Computed values

DFT (PBEsol) gives a (11$\bar{2}$0)-oriented surface of Co$_2$PdNi$_4$ (R$\bar{3}$m) (6.3 Å thick) a work function of 4.63 eV. MACE-MPA-0 (machine-learned potential) predicts that PtNi$_3$ (R$\bar{3}$m) has a shear modulus (Hill average) of 92.87 GPa, a Young's modulus (Hill average) of 243.2 GPa, an elastic constant C11 of 292.3 GPa, an elastic constant C12 of 172.9 GPa, an elastic constant C44 of 124.9 GPa and a Poisson's ratio (Hill average) of 0.309. hybrid DFT (HSE06) gives YCo2AlC (Cmcm) a density of states within about 0.4 eV of the Fermi level of 0.361 states/eV per atom. r2SCAN+D3(BJ) predicts that a (110)-oriented surface of MgPd$_5$Al$_4$ (P4/mmm) (6.4 Å thick) has a work function of 4.66 eV.